Computed values

Compound & Space group & Method & Remark & Residual resistivity per at.% of excess Ir (dilute limit, with Al vacancy as the compensating defect) [μΩ cm] & Residual resistivity per at.% of excess Al (dilute limit, with Ir vacancy as the compensating defect) [μΩ cm] \\
\hline
IrAl & Pm-3m & PBEsol + defect scattering theory & not checked against measurements; may not be converged with the cell's size; spin-orbit coupling would change it; defects are too plentiful for the dilute model & 12.9 & 12.1 \\